r2SCAN+rVV10 run on CsKWSe4 (P21/m) finished: average QTAIM atomic volume of Cs = 37.8 Å3, average QTAIM atomic volume of K = 21.7 Å3, average QTAIM atomic volume of W = 17.2 Å3, average QTAIM atomic volume of Se = 39.4 Å3
r2SCAN+rVV10 run on triclinic HgIn2Se3S (P1) finished: average QTAIM atomic volume of Hg = 26.1 Å3, average QTAIM atomic volume of In = 20.5 Å3, average QTAIM atomic volume of Se = 32.6 Å3, average QTAIM atomic volume of S = 29.8 Å3
DFT-r2SCAN run on orthorhombic Pd6Au5Sn (Immm) finished: average QTAIM atomic volume of Pd = 15.5 Å3, average QTAIM atomic volume of Au = 17.8 Å3, average QTAIM atomic volume of Sn = 15.0 Å3
DFT-r2SCAN run on PbAuAsO4 (P2/c) finished: average QTAIM atomic volume of Pb = 24.0 Å3, average QTAIM atomic volume of Au = 29.3 Å3, average QTAIM atomic volume of As = 7.6 Å3, average QTAIM atomic volume of O = 14.7 Å3
DFT-r2SCAN run on ScZrN2 (P4/mmm) finished: average QTAIM atomic volume of Sc = 8.8 Å3, average QTAIM atomic volume of Zr = 11.2 Å3, average QTAIM atomic volume of N = 13.3 Å3
DFT-r2SCAN run on brianite (Na2CaMg(PO4)2) finished: average QTAIM atomic volume of Na = 8.0 Å3, average QTAIM atomic volume of Ca = 12.1 Å3, average QTAIM atomic volume of Mg = 4.6 Å3, average QTAIM atomic volume of P = 2.7 Å3, average QTAIM atomic volume of O = 14.9 Å3
r2SCAN+rVV10 run on rhombohedral C6H18B3Cl6N3Si3 (R3c) finished: average QTAIM atomic volume of N = 18.7 Å3, average QTAIM atomic volume of H = 6.4 Å3, average QTAIM atomic volume of Si = 4.6 Å3, average QTAIM atomic volume of B = 2.4 Å3, average QTAIM atomic volume of C = 14.7 Å3, average QTAIM atomic volume of Cl = 33.4 Å3
DFT-r2SCAN run on orthorhombic Sc4AuGaO (Cmcm) finished: average QTAIM atomic volume of Sc = 11.8 Å3, average QTAIM atomic volume of Au = 36.1 Å3, average QTAIM atomic volume of Ga = 33.4 Å3, average QTAIM atomic volume of O = 12.0 Å3
DFT-r2SCAN run on Ta2Co2Pd (P4/mbm) finished: average QTAIM atomic volume of Ta = 13.3 Å3, average QTAIM atomic volume of Co = 13.2 Å3, average QTAIM atomic volume of Pd = 17.6 Å3
r2SCAN+rVV10 run on monoclinic Cs(NH3)OH (P21/c) finished: average QTAIM atomic volume of Cs = 33.7 Å3, average QTAIM atomic volume of O = 17.4 Å3, average QTAIM atomic volume of N = 17.0 Å3, average QTAIM atomic volume of H = 2.6 Å3
r2SCAN+rVV10 run on monoclinic Cr5Te8 finished: average QTAIM atomic volume of Cr = 12.2 Å3, average QTAIM atomic volume of Te = 33.4 Å3
r2SCAN+U run on monoclinic CsVHP3O10 (C2/c) finished: average QTAIM atomic volume of Cs = 37.1 Å3, average QTAIM atomic volume of V = 7.9 Å3, average QTAIM atomic volume of H = 1.1 Å3, average QTAIM atomic volume of P = 2.9 Å3, average QTAIM atomic volume of O = 16.7 Å3